First-principles data

We ran r2SCAN+rVV10 on ZrSiS (zirconium silicon sulfide) (P4/nmm, #129) and found that its net magnetization is 0.0 μ_B/atom. When Ni<sub>6</sub>O<sub>11</sub>U<sub>2</sub> (I4/mmm, #139) is calculated with r2SCAN+U, the formation enthalpy is -2.1 eV per atom. When BHf<sub>2</sub>Lu<sub>2</sub>S<sub>3</sub> (P-3m1, #164) (ISPIN = 1) is calculated with PBE, the bulk modulus B is 118 GPa. When Mg<sub>6</sub>O<sub>8</sub>Pt (Fm-3m, #225) is calculated with r2SCAN, the formation enthalpy is -2.5 eV per atom. When Cs<sub>2</sub>Po (Pnma, #62) is calculated with r2SCAN+rVV10, the net magnetization is 0.0 μ_B/atom. When MnFeNbO6 (R3) is calculated with r2SCANh, the calculated band gap is 3.0 eV. Experimentally, MnO2 (P42/mnm) has a bulk modulus of 260 GPa (pyrolusite, isothermal). When pyrolusite (manganese dioxide) is calculated with r2SCAN+U, the bulk modulus B is 249 GPa. When Y2CuIn (Fm-3m) is calculated with PBE, the atomic volume is 24 A^3/atom. Experimentally, NdS (Fm-3m) has a formation enthalpy of -464 kJ/mol (298 K, solution calorimetry). We ran PBE on B1 neodymium monosulfide and found that its formation enthalpy is -2.0 eV per atom. When Br<sub>8</sub>HMo<sub>2</sub>Rb<sub>3</sub> (Cm, #8) is calculated with r2SCAN+U+rVV10, the mass density is 4.19 g cm⁻³ and the ΔE vs. competing phases is 36 meV atom⁻¹. We ran r2SCAN on Mn<sub>3</sub>Rh (I4/mmm, #139) and found that its formation enthalpy is -0.3 eV per atom. We ran r2SCAN+U on F<sub>18</sub>Fe<sub>5</sub>Li<sub>3</sub>Ni (P321, #150) and found that its net magnetization is 0.8 μ_B/atom. When KMgInSb2 (Cmme) is calculated with r2SCAN+rVV10, the formation enthalpy is -0.5 eV per atom. We ran HSE06 on Na2Mn3Cl8 (R-3m) and found that its calculated lowest direct bandgap is 5.20 eV and its mass density is 2.57 g cm⁻³. We ran r2SCAN+rVV10 on Pt2HfO6 (P-31m) and found that its formation enthalpy is -1.7 eV per atom. We ran r2SCAN on AsOsSb (Pmn2<sub>1</sub>, #31) and found that its atomic volume is 19 A^3/atom.